DFT results

Calculations on Ti2MoGe2 (P4/mbm) with PBEsol yield a density of states within about 0.2 eV of the Fermi level of 0.394 states/eV per atom, a shear modulus (Hill average) of 90.95 GPa, a Young's modulus (Hill average) of 231.9 GPa, an elastic constant C13 of 101.1 GPa, an elastic constant C33 of 239.1 GPa and an elastic constant C44 of 119.2 GPa.
With r²SCAN, we obtain for rhombohedral Cd₃Mg₂Se₄Te (R3m) a formation energy of -1.0 eV per atom.
With PBEsol+SOC, we obtain for cubic Mn₄Ru₈SbAs₃ (Pm3̄m) (-1.5% uniaxial strain along [001]) a magnetic moment of 1.0 μB per atom.
Calculations on TiPdNiGa (F-43m) with PBEsol (remark: without LO-TO splitting) yield a highest zone-center phonon of 227 cm⁻¹.